Simulation summary

crystal & space group & system & method & computed energy gap [eV] & expt. \\
\hline
InGa2B2As5 & R3m, No. 160 & at 1.5 GPa & hybrid DFT (HSE06) & 0.3 & - \\
KRbSrCd2S4 & Cm & - & r²SCAN+D3(BJ)-ATM & 2.1 & - \\
BaSr2CaSe4 & P2/m, No. 10 & -2% uniaxial strain along [100] & DFT (r2SCAN) & 2.4 & - \\
TaNbW6 & Cmmm, No. 65 & - & HSE12s & 0.0 & - \\
HfCuGe & P-6m2, No. 187 & on the lattice of HfCuSn & hybrid DFT (HSE06) & 0.0 & - \\
LiCaZrAu & F-43m, No. 216 & - & WC & 0.0 & - \\
Pb3Sn3Se2Te4 & C2/m & - & r²SCAN0 & 1.1 & - \\
In2Y6Ga3Si & I4mm, No. 107 & - & TM & 0.0 & - \\
Ti2PdSb3 & P-4m2, No. 115 & on the lattice of Hf2PdSb3 & hybrid DFT (HSE06) & 0.0 & - \\
rocksalt ZnO & - & - & hybrid DFT (HSE06) & 2.7 & ZnO (P63mc): band gap = 3.3 eV (298 K) \\
NiBiTe & Pmn2_1, No. 31 & - & PBEsol+SOC & 0.0 & - \\
SbN9 & R-3, No. 148 & at 8 GPa & ωB97X & 7.1 & - \\